## molysite (FeCl3)
rVV10 results
remark: not the ground state
magnetic moment per atom: 1.25 μB/atom